formula, symmetry, theory, result
Lu2WO6, P2/c, r²SCAN, energy of formation -3.28 eV/atom
Rb4O, I4/mmm, r²SCAN+rVV10, volume 53.3 Å³/atom